Ti2V2Si3Sn [Pm] / PBE / mean distance from the Sn site to its 9 nearest neighbours: 2.749 Å